Calculated properties

AgSbO3 in Fd-3m
functional: r²SCAN
density ρ: 6.78 g cm⁻³
decomposition energy ΔEd (compound minus competing phases): -40 meV per atom
E_coh: 3.94 eV atom⁻¹